DFT results

- HfTi$_3$V$_2$Si$_4$Ge$_2$ (space group Pmm2): LDA (remark: doubtful: it includes the strain energy of another functional's geometry) energy of mixing from Ti2VSi2Ge and Hf2VSi2Ge in the Cmmm structure 8.207 meV/atom